With MACE-MPA-0 (machine-learned potential), we obtain for the point defect Oᵢ[0] in Zn₇CdO₈ (space group P3m1, trigonal) (48-atom supercell, referenced to the pure elements) an energy of formation of 1.21 eV.
With DFT-LDA, we obtain for a freestanding sheet of Sb₆S₄Te₅ (space group Cm, monoclinic) (2-layer-thick film) (remark: doubtful) an electron affinity (EA) of 4.65 eV.
Calculations on a sheet of SnZnSSe with r2SCAN meta-GGA yield a lattice parameter a of 3.877 Å and a vertical height h between the lowest and highest atoms of 4.898 Å.
With r2SCAN meta-GGA, we obtain for the (11-20) surface of Hf2NiCu3Ga2 (space group P3m1) (8.2 Å film) a work function of 4.62 eV.
With r2SCAN+D3(BJ), we obtain for a freestanding sheet of Mo₂NbSSe₅ (space group Cm, monoclinic) (layer count 1) an enthalpy of formation of -0.78 eV/atom.
Calculations on the point defect v(Au)[0] in AuCo₂V₂ (space group P4/mbm, tetragonal) (30-atom supercell, referenced to the pure elements) with r2SCAN meta-GGA yield an energy of formation of 1.95 eV.
Calculations on Cu₂SrO₃ (space group Pmmn, orthorhombic) with SevenNet-0 (machine-learned potential) yield a volume per atom of 13.6 Å³ per atom.
With HSE06 hybrid DFT, we obtain for Co₂TaB₄ (space group Immm, orthorhombic) (remark: doubtful: it includes the strain energy of another functional's geometry) an enthalpy of formation of -0.40 eV/atom.
With r2SCAN meta-GGA, we obtain for the (10-10) surface of Ti2GaC MAX phase (space group P63/mmc) (5.3 Å film) a DOS near EF (about ±0.2 eV) of 0.827 states/eV per atom.
With HSE06 hybrid DFT, we obtain for a vanadium dopant on a Zn site in zinc telluride (ZnTe) (V doping level: 25%) a net spin magnetic moment per cell of 3 μB and a largest atomic spin magnetic moment of 2.583 μB.
Calculations on the (11-20) Zn₃CdSe₂Te₂ surface (space group R3m, rhombohedral) (8.4 Å thick film) with HISS yield a theoretical smallest direct gap of 2.821 eV.
With r2SCAN+D3(BJ)-ATM+SOC, we obtain for the (110) CuAg₉ surface (space group P4/m, tetragonal) (9.0 Å thick film) a DOS near EF (about ±0.2 eV) of 0.294 states/eV per atom.
Calculations on Al₆GaPAs₆ (space group R3m, rhombohedral) with DFT-LDA yield a theoretical largest energy gap near the Fermi level of 1.188 eV and a theoretical occupied-unoccupied gap of 1.188 eV.
Calculations on Cd2MgS3 (space group Cc) with HSE06 hybrid DFT yield an enthalpy of formation of -1.01 eV/atom.
Calculations on the point defect V(Ti)[0] in Nb₂TaTiN₄ (space group P4mm, tetragonal) (32-atom supercell, referenced to the pure elements) with HSE06 hybrid DFT (remark: doubtful: it includes the strain energy of another functional's geometry) yield an energy of formation of 2.09 eV.
Calculations on the (10-10) Ga₃Pd₂PtMg₃ surface (space group P-62m, hexagonal) (6.0 Å thick film) with r2SCAN meta-GGA yield a surface energy per unit area of 1.23 J m-2.